Calculated properties

r²SCAN on HSE06 geometries gives the O$_{\mathrm{N}}$–Ti$_{\mathrm{Al}}$ complex in AlN (aluminium nitride) (charge -1, spin 3/2, about C1 symmetry, nucleus: Al with 4 N at 1.81 to 1.90 Å, 3.2 Å from the atom with the most spin) (remark: the isotropic part lacks core polarization) an isotropic ²⁷Al hyperfine coupling a of 13.7 MHz and an axial ²⁷Al hyperfine coupling b (A∥ = a + 2b) of 0.79 MHz.
DD-PBE0 on HSE06 geometries predicts that the Mg$_{\mathrm{Al}}$–H$_{\mathrm{i}}$ complex in theta-aluminum(III) oxide in C2/m (charge +1, spin 1/2, on the Al site with 6 O at a mean 1.93 Å, about C1 symmetry, nucleus: Al with 4 O at 1.73 to 1.83 Å, 1.83 Å from the atom with the most spin) (remark: HSE06, which gave the structure, may spread the hole too far; the isotropic part lacks core polarization) has an isotropic ²⁷Al hyperfine coupling a of -23.1 MHz and an axial ²⁷Al hyperfine coupling b (A∥ = a + 2b) of 1.40 MHz.